## amorphous InGaZnO4 cooled from the melt at 270 K/ps, Ga atom (bonded to 4 O; 2.74 Å from the defect) at an O vacancy holding one H (charge +1; as H on metal; the missing O was bonded to 2 In and 2 Zn; nearest metals Zn at 1.8 Å, Zn at 1.8 Å, In at 2.6 Å, In at 2.7 Å and Ga at 2.8 Å)
LAK on r2SCAN geometries results
remark: such values missed their lab check; a learned potential made the glass
nuclear quadrupole coupling constant C_Q of ⁷¹Ga: -11.9 MHz